[DFT (LDA)] (100) GaAl4P2As3 surface (#119), 7.9 Å film (remark: doubtful: it includes the strain energy of another functional's geometry): surface formation energy = 0.93 J/m2
[DFT-PBEsol] (100) BaGaAlTe4 surface (#125), 8.4 Å film: surface formation energy = 0.23 J/m2
[HISS] (010) V5Cu surface (#65), 6.0 Å film (remark: doubtful: it includes the strain energy of another functional's geometry): surface formation energy = 3.32 J/m2
[HISS] TaNb4Ru5 (P4/m), (110) surface, 10.1 Å film (remark: doubtful: it includes the strain energy of another functional's geometry): surface formation energy = 2.63 J/m2
[WC] (11-20) Mg2PbS3 surface (#164), 7.6 Å film (remark: doubtful: it includes the strain energy of another functional's geometry): surface formation energy = 0.79 J/m2
[DFT-HSE06] (110) MoCu5 surface (#123), 3.6 Å film (remark: doubtful: it includes the strain energy of another functional's geometry): surface formation energy = 1.60 J/m2
[DFT-PBEsol] NbAsO5 (niobium oxide arsenate) (#85), (100) surface, 9.9 Å film: surface formation energy = 1.10 J/m2
[vdW-DF2] FrScSe2 (P63/mmc), (11-20) surface, 6.0 Å film (remark: doubtful: it includes the strain energy of another functional's geometry): surface formation energy = 0.37 J/m2
[r2SCAN+D3(BJ)-ATM] (110) Ag5Al2 surface (#139), 10.8 Å film: surface formation energy = 1.22 J/m2
[DFT-PBEsol] CuZrP2 (P4/nmm), (100) surface, 3.6 Å film: surface formation energy = 1.53 J/m2
[DFT-r2SCAN] (100) TiVC surface (#119), 4.1 Å film: surface formation energy = 2.09 J/m2
[DFT-HSE06] (110) Co2NiGa3 surface (#123), 3.9 Å film (remark: doubtful: it includes the strain energy of another functional's geometry): surface formation energy = 0.63 J/m2
[DFT-r2SCAN] (10-10) Sc6AgTe2 surface (#189), 20.2 Å film: surface formation energy = 0.96 J/m2
[DFT-r2SCAN] (100) SrPdNiSb2 surface (#129), 4.5 Å film: surface formation energy = 0.68 J/m2
[DFT-r2SCAN] (001) Sc3BiTe2 surface (#71), 6.2 Å film: surface formation energy = 0.74 J/m2
[SevenNet-l3i5 (machine-learned potential)] trigonal Na3InCl6 (P-31c), (0001) surface, 18.5 Å film: surface formation energy = 0.07 J/m2
[DFT-PBEsol] (100) SrCa4S5 surface (#12), 5.8 Å film: surface formation energy = 1.35 J/m2
[r2SCAN+rVV10] (010) Fe2PtNi4 surface (#8), 6.4 Å film (remark: doubtful: it includes the strain energy of another functional's geometry): surface formation energy = 2.62 J/m2
[r2SCAN+rVV10+SOC] (110) AuCuSi surface (#216), 4.0 Å film: surface formation energy = 1.16 J/m2
[DFT-r2SCAN] (100) InAu7Ge2 surface (#139), 6.5 Å film (remark: doubtful: the cell's symmetry or starting geometry may have kept it from a lower structure): surface formation energy = 0.70 J/m2
[DFT-HSE06] Ag4SiO4 (silver orthosilicate) (#86), (001) surface, 9.3 Å film: surface formation energy = 0.66 J/m2
[DFT-PBEsol] NpI3 (neptunium triiodide) (#176), (0001) surface, 6.8 Å film (remark: not the ground state): surface formation energy = 0.31 J/m2
[DFT-PBEsol] Mg4AgGa5 (P4/mmm), (101) surface, 6.0 Å film (remark: doubtful: the cells may differ in a second way, such as a distortion that only some of them made, so their differences needn't come from the stated change): surface formation energy = 0.73 J/m2
[DFT-HSE06] BeZn3Se4 (I-42m), (100) surface, 11.0 Å film: surface formation energy = 1.10 J/m2
[PBEsol+SOC] (001) CoPt2 surface (#63), 3.8 Å film: surface formation energy = 2.40 J/m2
[DFT-HSE06] RuIrCo4 (Amm2), (010) surface, 6.5 Å film (remark: doubtful: it includes the strain energy of another functional's geometry): surface formation energy = 1.98 J/m2
[DFT-PBEsol] Ir3Ni (I4/mmm), (100) surface, 7.5 Å film: surface formation energy = 3.17 J/m2
[DFT-r2SCAN] (101) BaIr2B2 surface (#139), 3.7 Å film: surface formation energy = 1.48 J/m2
[WC] (001) NaCl-type gadolinium bismuthide surface, 12.6 Å film (remark: doubtful: it includes the strain energy of another functional's geometry): surface formation energy = 0.57 J/m2
[DFT-PBEsol] (101) Hf4MoGe3 surface (#140), 11.7 Å film: surface formation energy = 2.06 J/m2
[HISS] (100) Ta8V surface (#139), 9.7 Å film (remark: doubtful: it includes the strain energy of another functional's geometry): surface formation energy = 2.51 J/m2
[DFT (LDA)] (11-20) Ba2SnTe3 surface (#164), 9.5 Å film (remark: doubtful: it includes the strain energy of another functional's geometry): surface formation energy = 0.53 J/m2